First-principles data

Crystal & System & Functional & Remark & Result \\
\hline
amorphous SiO$_2$ surface at a coverage of 4.1 OH per nm² & C atom (in a molecule with no bond to the surface; bonded to H and 2 C) of intact adsorbed hexafluoroacetylacetone (enol), surface coverage 0.69 nm⁻² & PBEsol ΔSCF on r2SCAN+rVV10 geometries & its lab check passed, but had no case like this; one small patch, and a learned potential made the glass; the surface is metastable, as it has a lower form & BE(C 1s) relative to E$_{vac}$ of the surface prior to adsorption (single-line experimental calibration) 291.11 eV \\
6-atom Ir cluster on TiN(111), with a full layer of O in the places of the next N, and H on one O in three & lowest total energy among the structures sampled, no cluster-surface reaction & DFT-PBEsol & the same calculation in r2SCAN+rVV10 missed its lab check; a larger cell may hold a lower, longer shape; rests on an intact structure that is metastable against reacting with the surface; an idealized termination & E/atom above the bulk metal 3.06 eV; per-atom atomisation energy of the adsorbed cluster into gas-phase atoms, leaving the clean slab 5.31 eV; energy required to break up into separate 4- and 2-atom clusters on the surface 5.09 eV; energy required to break up into separate 3- and 3-atom clusters on the surface 6.01 eV \\